First-principles data

According to r²SCAN+rVV10, the band of the umbrella of CH3 bonded to N (one mode per cell) at the reacting site after the step Ge-H* + Hf(NEtMe)4 → Ge-NEtMe* + HfH(NEtMe)3 on Ge(100)-(2×1) with the dangling bond of each dimer atom saturated by H (1.3 nm² cell) (remark: not checked against measurements; the product may have lower forms) has an IR intensity per cell with the field normal to the surface of 1.2 km/mol.
According to ωB97M-V with measured sublimation enthalpies and rev-vdW-DF2's formation energy of the solid, the reaction Ni(CH2CHCH2)Cp(g) + 3/2 Si2H6(g) → NiSi2(s) + CpH(g) + SiH3CH2CHCH2(g) + 5/2 H2(g) (remark: this method missed its lab check) has a 298 K reaction enthalpy of -3.05 eV.